Ga9Ag3Au10In2La6 in C2, pair in the middle configuration / DFT (r2SCAN) (remark: doubtful) / interaction energy of the pair (negative for attraction): 0.132 eV
Sc8P4SeS3 in Fmm2 / SG4 (remark: doubtful: it includes the strain energy of another functional's geometry) / energy of mixing from Sc2PSe and Sc2PS in the Pmmn structure: 3.390 meV/atom
CuN3C3H4Cl in P-1, neutral point defect Cu_i, simulation box of 24 atoms / rVV10 / net spin moment of the cell: 1 μB / largest spin moment on one atom: 0.174 μB
Al2Ga3Sc3N8 in C2/m, point defect O_N (site 2 of 5), site fraction 1/24 / WC / calculated widest gap near the Fermi level: 1.752 eV / calculated gap between filled and empty levels: 0.000 eV
Co2YGe2 in I4/mmm, (100) surface, 3.9-Å-thick slab / r2SCAN+rVV10 / density of states within about 0.2 eV of the Fermi level: 0.914 states/eV per atom
NiC4N2H8O4 in C2/m, sheet, thickness of 2 layers / optPBE-vdW / electron effective mass: 1.41 m_e
Mo3TaSi2Ge6 in Pm, point defect Ti_Mo (next to 5 Ge and 4 Si), site fraction 1/6 / DFT (r2SCAN) / density of states within about 0.4 eV of the Fermi level: 0.343 states/eV per atom
NaBGeO4 in I-4, point defect Zn_Na, site fraction 1/8 / hybrid DFT (HSE06) / calculated widest gap near the Fermi level: 5.635 eV / calculated gap between filled and empty levels: 0.000 eV
PdTi5 in P4/mmm, (110) surface, 4.1-Å-thick slab / DFT (r2SCAN) / calculated band gap: 0.00 eV
Bi4Mg2CaBa in Imma / optPBE-vdW / energy of mixing from BaMgBi2 and CaMgBi2 in the P4/nmm structure: 15.03 meV/atom
Al4Zn4Mg5 in P-1 / hybrid DFT (HSE06) / density of states within about 0.4 eV of the Fermi level: 0.345 states/eV per atom
CoRh3As4P4 in P1 / r2SCAN0 / onset of strong absorption (10 per μm): 2.113 eV / reflectance at 589 nm: 45.14 % / refractive index at 589 nm: 5.053 / extinction coefficient at 589 nm: 0.451 / refractive index at 193 nm: 1.932 / extinction coefficient at 193 nm: 2.967